Simulation summary

* alpha-aluminum oxide, carbon atom occupying an aluminum lattice site (CAl), charge 0, spin 1/2, about C3 symmetry, nucleus: Al with 6 O at 1.83 to 1.97 Å, 2.95 Å from the atom with the most spin, mean of 3 alike: HSE06 hybrid DFT (remark: the isotropic part lacks core polarization) ²⁷Al Fermi contact coupling A_iso 5.98 MHz, axial hyperfine coupling constant b of ²⁷Al with A∥ = a + 2b 0.97 MHz
* wurtzite aluminum nitride, defect pair of a vacancy on the aluminum sublattice and a vacancy on the nitrogen sublattice (VAl–VN), charge +1, spin 1/2, about C1 symmetry, nucleus: Al with 4 N at 1.88 to 1.90 Å, 4.62 Å from the atom with the most spin: HSE06 hybrid DFT (remark: the isotropic part lacks core polarization) ²⁷Al Fermi contact coupling A_iso 5.26 MHz, axial hyperfine coupling constant b of ²⁷Al with A∥ = a + 2b 1.02 MHz